With rev-vdW-DF2, we obtain for AlH(CH3)2Cl adsorbed on the Al/Ir termination of IrAl(110) (remark: a bond is so stretched that an adsorbate may be little more than its pieces) an aluminum–chlorine bond length in the adsorbate of 2.28 Å.
Calculations on the dissociative attachment of a free electron to C2F5 (gas phase, products C2F4⁻ and F) (parent molecule: pentafluoroethyl radical) with B2GP-PLYP-D3(BJ)//ωB97X-D3(BJ) (remark: not checked against measurements) yield a thermochemical threshold at 0 K of 3.16 eV.
With transition-state theory on optB88-vdW//r2SCAN+rVV10, we obtain for HfCl4 adsorbed on a full inhibitor layer of trichloro(propyl)silane (bound by Si(nPr)Cl3 → SiC3H7Cl* + 2 Cl*; 1.3 per nm²), less one molecule per cell, on bare Ru(0001) (1.57 nm² cell, gas at 10 Pa) (remark: not checked against measurements; with estimated vibrations) a log10 θ_eq of the intact molecule at 250 °C, neglecting reactions of 0.0.
With RPBE ΔSCF on r2SCAN+rVV10 geometries, we obtain for a Zr atom (bonded to 4 Cl, and to 2 Si and 2 Ti of the surface) of intact adsorbed ZrCl4 on bare C54-TiSi2(001) (coverage 0.64 per nm²) (remark: not checked against measurements; the thin slab distorts; the surface is metastable, as it has a lower form; partly dissociated, with a bond stretched by over 18%; less sure for a transition metal in a compound) a Zr 3d5/2 BE shift from Zr with 4 bonded Cl neighbors in ZrCl4 vapor (WF of the adsorbate-free surface added) of -5.67 eV.
With HSE06 on r2SCAN+rVV10 geometries, we obtain for a t-Hf0.5Zr0.5O2 (110) slab in vacuum (P42/nmc, 6 cation layers) (indexed on a 3.6 × 3.6 × 5.2 Å cell, Hf and Zr in alternate planes, 2×1 cell, bare, held to its symmetry) (remark: not checked against measurements; keeps its phase only while its symmetry is held) a surface formation energy (mean of both faces) of 1.8 J/m2, an E − E(bulk monoclinic P21/c) of 618.0 meV per cation and a magnitude of the vacuum potential step across the slab of 0.00 eV.
Calculations on the initial uptake of dicarbonyl(methylcyclopentadienyl)(nitrosyl)molybdenum after the inhibitor butanethiol (100 Pa; a layer with a one-molecule gap in each cell wherever it stays) on bare TiN(100) versus amorphous SiO2 with 4.1 OH per nm² (precursor at 10 Pa) with transition-state theory on optB88-vdW//r2SCAN+rVV10 (no better than guessing on published processes) (remark: r2SCAN+rVV10 missed its lab check on sticking probabilities; first steps on ideal surfaces, not a film's selectivity; one patch of a glass that a learned potential made; the limits are for a further step that takes 1 s or no time; the slab has a lower form; this approach missed its lab check on selectivity; uptake on TiN(100) is rough) yield a log₁₀ of uptake rate on TiN(100) over SiO2 (lower limit, 150 °C) of -22.6, a log₁₀ of uptake rate on TiN(100) over SiO2 (lower limit, 350 °C) of -11.1, an upper limit of lg(R_TiN(100)/R_SiO2) at T = 150 °C of -11.6 and an upper limit of lg(R_TiN(100)/R_SiO2) at T = 350 °C of -8.6.
Calculations on the gas-phase reaction SiH2Cl2 + HF → SiH2FCl + HCl with ωB97M(2)//PBE0-D3(BJ) (remark: not checked against measurements; the barrier from the reactants' complex may be much higher) yield a single-step enthalpy of the transition state relative to separated reactants at 298 K of 106.5 kJ/mol.
With a collision-limit estimate on ωB97M(2)//PBE0-D3(BJ), we obtain for the gas-phase reaction Mg(SiH3)Cl → MgCl + SiH3 (remark: not checked against measurements) a log10 of an upper bound on the high-pressure rate constant in s⁻¹ at 200 °C of -8.9, a log10 of an upper bound on the high-pressure rate constant in s⁻¹ at 300 °C of -4.3 and a log10 of an upper bound on the high-pressure rate constant in s⁻¹ at 400 °C of -1.1.